Computed values

| Compound | Symmetry | Case | Method | Formation energy [eV] |
|---|---|---|---|---|
| InCoTiS3 | P21/m | neutral Co vacancy, 36-atom cell, from the pure elements | PET-OMat-S (machine-learned potential) | 0.7 |